Calculated properties

ScInGa2O6 [R3] / DFT-PBEsol / mean electron effective mass 0.30 m_e